DFT results

formula & symmetry & case & theory & result \\
\hline
CdHgZn$_{2}$S$_{4}$ & P-42m & +3.6% shear strain between [110] and [001] & Stillinger-Weber (force field) & lowest optical phonon frequency at Γ (imaginary shown as negative) 98.78 cm-1 \\
VSi$_{2}$C$_{3}$ & P3m1 & - & PET-OMat-S (machine-learned potential) & lowest optical phonon frequency at Γ (imaginary shown as negative) 134.9 cm-1 \\
Hf$_{2}$GaBi$_{3}$ & P-4m2 & -4.5% biaxial strain in the (001) plane, other dimensions held & r²SCAN & lowest optical phonon frequency at Γ (imaginary shown as negative) 69.32 cm-1 \\
LaAuO$_{2}$ & P6$_{3}$/mmc & - & r²SCAN & lowest optical phonon frequency at Γ (imaginary shown as negative) 17.03 cm-1 \\
Cu$_{2}$Al$_{3}$ & I4/mmm & - & GGA-PBEsol & lowest optical phonon frequency at Γ (imaginary shown as negative) 74.88 cm-1 \\
PZT 50/50 & Cm & -3% biaxial strain in the (010) plane & GGA-PBEsol & lowest optical phonon frequency at Γ (imaginary shown as negative) 24.81 cm-1 \\
Sn$_{3}$SeS$_{5}$ & R3 & - & r2SCAN+D3(BJ) & lowest optical phonon frequency at Γ (imaginary shown as negative) 73.47 cm-1 \\
Ga$_{5}$P$_{4}$Sb & Imm2 & +1% biaxial strain in the (100) plane, other dimensions held & HSE06 & lowest optical phonon frequency at Γ (imaginary shown as negative) 65.31 cm-1 \\
delafossite copper indium oxide & R-3m & +3.6% shear strain between [0001] and [1-100] & r²SCAN & lowest optical phonon frequency at Γ (imaginary shown as negative) 126.4 cm-1 \\
CdMn$_{2}$ZrO$_{6}$ & R3 & - & MACE-MPA-0 (machine-learned potential) & lowest optical phonon frequency at Γ (imaginary shown as negative) 112.1 cm-1 \\
YAlI$_{4}$ & C2/m & - & rVV10 & lowest optical phonon frequency at Γ (imaginary shown as negative) 34.79 cm-1 \\
KLaHf$_{2}$O$_{6}$ & C2/m & - & GGA-PBEsol & lowest optical phonon frequency at Γ (imaginary shown as negative) -26.55 cm-1; average high-frequency dielectric constant 3.357; directionally averaged long-wavelength refractive index 1.832 \\
ZnScAlSe$_{3}$Te & P1 & - & GGA-PBEsol & lowest optical phonon frequency at Γ (imaginary shown as negative) 57.22 cm-1; average high-frequency dielectric constant 7.489; directionally averaged long-wavelength refractive index 2.737 \\
Ba3MgN & Pm-3m & - & PET-MAD-S 1.6 (machine-learned potential) & lowest optical phonon frequency at Γ (imaginary shown as negative) -111.4 cm-1 \\
B11 TiCu & - & -3% biaxial strain in the (110) plane & SevenNet-l3i5 (machine-learned potential) & lowest optical phonon frequency at Γ (imaginary shown as negative) 139.7 cm-1 \\
CuGa$_{3}$P$_{2}$Te$_{2}$ & P-4m2 & - & GGA-PBEsol & lowest optical phonon frequency at Γ (imaginary shown as negative) 45.75 cm-1 \\
InGaS$_{2}$Se & Cm & +0.75% biaxial strain in the (001) plane & GGA-PBEsol & lowest optical phonon frequency at Γ (imaginary shown as negative) 28.55 cm-1 \\
Ni$_{4}$Sn$_{5}$Ge$_{3}$ & P-43m & +2.4% uniaxial strain along [001] & PET-OMat-S (machine-learned potential) & lowest optical phonon frequency at Γ (imaginary shown as negative) 37.06 cm-1 \\
K$_{2}$LiScI$_{2}$Br$_{4}$ & I4/m & -0.75% biaxial strain in the (110) plane & GGA-PBEsol & lowest optical phonon frequency at Γ (imaginary shown as negative) 15.23 cm-1; average high-frequency dielectric constant 3.919; directionally averaged long-wavelength refractive index 1.980 \\
1T-titanium disulfide & P-3m1 & +1.12% shear strain between [11-20] and [1-100] & r2SCAN+D3(BJ) & lowest optical phonon frequency at Γ (imaginary shown as negative) 137.6 cm-1 \\
Ti$_{3}$Mo$_{5}$ & P-4m2 & - & PET-OMAD-S (machine-learned potential) & lowest optical phonon frequency at Γ (imaginary shown as negative) 148.9 cm-1 \\
HfPtRhIn & F-43m & - & GGA-PBEsol & lowest optical phonon frequency at Γ (imaginary shown as negative) 84.72 cm-1 \\
FePtF$_{6}$ & R-3 & on the lattice of CuPtF6 & PET-OMat-S (machine-learned potential) & lowest optical phonon frequency at Γ (imaginary shown as negative) 132.3 cm-1 \\
Ruddlesden-Popper Ba2ZrO4 & I4/mmm & +1% uniaxial strain along [100] & GGA-PBEsol & lowest optical phonon frequency at Γ (imaginary shown as negative) 75.73 cm-1 \\
CdSnSiO$_{5}$ & C2/c & at 16 GPa & r²SCAN & lowest optical phonon frequency at Γ (imaginary shown as negative) 14.89 cm-1 \\
ZrSnSeTe$_{3}$ & P3m1 & - & r2SCAN+rVV10 & lowest optical phonon frequency at Γ (imaginary shown as negative) 18.21 cm-1 \\
Ca$_{2}$MgPAs & Cmc2$_{1}$ & - & PET-OMat-S (machine-learned potential) & lowest optical phonon frequency at Γ (imaginary shown as negative) 92.16 cm-1; κ$_{l}$,avg (300 K) 2.746 W/m-K; orientation-averaged phonon thermal conductivity at room temperature for isotopically pure material 2.769 W/m-K \\
AgInCl4 & I-4 & at 1.5 gigapascals & HSE06 & lowest optical phonon frequency at Γ (imaginary shown as negative) 32.95 cm-1 \\
ZrAgAl & P-6m2 & +1.5% uniaxial strain along [0001] & BLYP & lowest optical phonon frequency at Γ (imaginary shown as negative) 95.26 cm-1 \\
Ta$_{2}$RuN & P-6m2 & - & GGA-PBEsol & lowest optical phonon frequency at Γ (imaginary shown as negative) -84.78 cm-1 \\
Cd$_{5}$S$_{4}$Se & R3m & at 6 GPa & PET-OMat-S (machine-learned potential) & lowest optical phonon frequency at Γ (imaginary shown as negative) 20.53 cm-1 \\
CoGe2 & Cmce & +3% biaxial strain in the (100) plane & GGA-PBEsol & lowest optical phonon frequency at Γ (imaginary shown as negative) 104.8 cm-1 \\